Computed values

| Crystal | Symmetry | Functional | Result |
|---|---|---|---|
| MgVNi14 | P4/mmm | r2SCAN meta-GGA | V local moment -0.59 μ_B |
| monoclinic La<sub>6</sub>NiAg<sub>2</sub> | P2<sub>1</sub>/c, #14 | r2SCAN meta-GGA | Ni local moment 0.04 μ_B |
| trigonal LiMgCrF<sub>6</sub> | P-31c, #163 | r2SCAN+U | Cr local moment 2.41 μ_B |
| Sr2ZrIrO6 | P2_1/c | r2SCAN meta-GGA | Ir local moment 0.46 μ_B |
| tetragonal USbS | P4/nmm, #129 | r2SCAN meta-GGA | U local moment 2.54 μ_B; Sb local moment -0.04 μ_B; S local moment -0.04 μ_B |
| triclinic KCe<sub>2</sub>Br<sub>8</sub> | P-1, #2 | r2SCAN+U | Ce local moment 0.70 μ_B |
| HfNiRh2 | P4/mmm | r2SCAN meta-GGA | Hf local moment -0.07 μ_B; Ni local moment 0.63 μ_B; Rh local moment 0.28 μ_B |
| trigonal V<sub>10</sub>Ge<sub>6</sub>C | P-31m, #162 | r2SCAN meta-GGA | C local moment -0.04 μ_B |